Simulation summary

rhombohedral magnesium zirconium nitride (MgZrN2) [R-3m] (temperature: 300) was studied in r2SCAN meta-GGA, where its highest principal lattice thermal conductivity (LTC) at room temperature from an r2SCAN phonon BTE calculation equals 18.36 W m⁻¹ K⁻¹, its isotropic average of the lattice thermal conductivity tensor at room temperature without isotopic disorder (phonon Boltzmann equation, r2SCAN meta-GGA) equals 16.27 W m⁻¹ K⁻¹, its τ_4ph⁻¹/τ_tot⁻¹ for heat-carrying modes (r2SCAN-BTE, T = 300 K) equals 6.0 %, its phonon MFP at 50% of cumulative κL at room temperature from the Boltzmann transport equation with r2SCAN equals 32.8 nm, its r2SCAN-BTE κl ∥ a at room temperature equals 18.36 W m⁻¹ K⁻¹ and its component of the lattice thermal conductivity tensor along b at room temperature (DFT-r2SCAN, BTE) equals 18.36 W m⁻¹ K⁻¹.
rhombohedral indium molybdenum oxide (InMoO3) [R-3] (temperature: 300) was studied in r2SCAN+U, where its Γ_4ph/Γ_total of heat-carrying phonons at room temperature (r2SCAN+U, BTE) equals 3.7 % and its Λ50 (r2SCAN+U phonon BTE, 300 K) equals 120.4 nm.
Within DD-r2SCANH with spin-orbit coupling, orthorhombic SrSbSe2F [Pca2_1] is found to have a theoretical energy band gap of 1.36 eV.
triclinic MoNOF7 [P1] was studied in the Bethe-Salpeter equation for an X-ray absorption spectrum (on r2SCAN's bands), where its BSE absorption cross-section at the first N K-edge peak equals 12.25 Mb.